Task: estimate the HSE result for a (11-20) slab of hexagonal Ca<sub>2</sub>ClN (P6<sub>3</sub>/mmc, No. 194) (3.6 Å thick film).
Answer: theoretical band gap 1.89 eV